Within PBEsol on rescaled r2SCAN geometries, a free-standing (110) nanofilm (thickness 0.43 nm) of trimolybdenum silicide in Pm3̄n (5-layer slab, Si-terminated on both sides) is found to have a density of states at the Fermi level of 0.658 states/(eV atom).
Within harmonic transition-state theory on rev-vdW-DF2, the surface reaction AlF(ads) → Al(ads) + F(ads) on Al/Ni-terminated NiAl(110) (remark: this method missed its lab check on barriers) is found to have a log10 of the forward rate constant in s⁻¹ (200 °C) of -1.0, a log10 of the forward rate constant in s⁻¹ (300 °C) of 1.4, a log10 of the forward rate constant in s⁻¹ (400 °C) of 3.1, a log10 of the backward rate constant in s⁻¹ (300 °C, per site at unit coverages) of 12.5 and a log10 of the reaction probability per collision from the gas (300 °C) of 0.0.
The reaction 1/2 F2(g) → F(surface) on initially bare Si0.5Ge0.5(100), with buckled dimers (p(2×2)), after adsorbing 8.2 F per nm² (A = 1.23 nm² per surface cell) was studied in r2SCAN+rVV10 (remark: this method missed its lab check on metals; a rebuilt layer, which a real surface needn't reach; one random arrangement of the alloy), where its mean reaction energy (from zero up to this coverage) equals -4.54 eV and its mean reaction energy (from 6.5 per nm² up to this coverage) equals -4.68 eV.
H2 adsorbed on a-HfO₂ surface terminated by OH (6.7 nm⁻²), with Ru(dmbd)(CO)₂ chemisorbed through loss of CO from Ru(dmbd)(CO)₃ (slab cell with a surface area of 1.19 nm²) was studied in transition-state theory on rev-vdW-DF2//r2SCAN+rVV10 (remark: not checked against measurements; one patch of a glass that a learned potential made; the precursor's own reaction is doubtful), where its log10 of the rate constant of molecular desorption in s⁻¹ (350 °C) equals 13.1 and its log10 of the rate constant of molecular desorption in s⁻¹ (450 °C) equals 13.0.